RbAg(HF2)2 (I222) / DFT (r2SCAN) / number of 4p electrons per rubidium atom in filled states 6.0 / barycentre of the filled part of the Rb 4p band referenced to the valence band edge E_v -8.51 eV / number of 4d electrons per silver atom in filled states 10 / barycentre of the filled part of the Ag 4d band referenced to the valence band edge E_v -0.90 eV / number of 1s electrons per hydrogen atom in filled states 0.3 / barycentre of the filled part of the H 1s band referenced to the valence band edge E_v -7.12 eV
double perovskite Ca2AlTaO6 / DFT (r2SCAN) / dE_g/dP 14.4 meV/GPa / computed ∂E_g/∂(ln V) -2.76 eV / computed slope of the minimum direct gap vs. ln(V/V_0) -2.97 eV / bulk modulus 192 GPa
tetragonal BaCo4Sb2O12 (No. 87) / r2SCAN+U / number of 5p electrons per barium atom in filled states 5.9 / barycentre of the filled part of the Ba 5p band referenced to the valence band edge E_v -11.10 eV / number of 3d electrons per cobalt atom in filled states 7.1 / barycentre of the filled part of the Co 3d band referenced to the valence band edge E_v -2.16 eV / number of 5s electrons per antimony atom in filled states 0.7 / barycentre of the filled part of the Sb 5s band referenced to the valence band edge E_v -8.20 eV
tetragonal TlAgMgF6 (No. 102) / r2SCAN+SOC / r²SCAN bandgap including SOC 0.75 eV